Calculated properties

LDA run on VCu (Cmmm) finished: mean density of states in a window of roughly ±0.2 eV centred on EF = 1.073 states/eV per atom, average band velocity magnitude at EF = 2.734 10⁵ m/s
r2SCAN run on BaCu2P4 (I4/mmm) finished: mean density of states in a window of roughly ±0.2 eV centred on EF = 0.324 states/eV per atom
r2SCAN run on Ba4PtP (P2/m), (010) in-plane biaxial strain of -1% finished: mean density of states in a window of roughly ±0.2 eV centred on EF = 0.625 states/eV per atom
HSE06+D3(BJ) run on TaVCSe2 (P3m1) finished: mean density of states in a window of roughly ±0.2 eV centred on EF = 0.165 states/eV per atom, Hill-averaged shear modulus GH = 78.29 GPa, modulus of elasticity (Hill average) = 185.4 GPa, elastic constant C11 = 311.8 GPa, elastic constant C12 = 54.90 GPa, elastic constant C13 = 28.21 GPa
LDA run on CaZnGe (P6_3mc), 0.5 GPa finished: mean density of states in a window of roughly ±0.2 eV centred on EF = 0.093 states/eV per atom
PBEsol run on TiRh4Zn2Ga (P4/mmm) finished: mean density of states in a window of roughly ±0.2 eV centred on EF = 0.210 states/eV per atom, Hill-averaged shear modulus GH = 93.12 GPa, modulus of elasticity (Hill average) = 244.0 GPa, elastic constant C11 = 346.6 GPa, elastic constant C12 = 124.1 GPa, elastic constant C13 = 171.3 GPa
MS-B86bl run on In3Sn (Pmmn) (remark: doubtful) finished: mean density of states in a window of roughly ±0.2 eV centred on EF = 0.453 states/eV per atom
r2SCAN+SOC run on Hf2ZnN (P63/mmc) finished: mean density of states in a window of roughly ±0.2 eV centred on EF = 0.368 states/eV per atom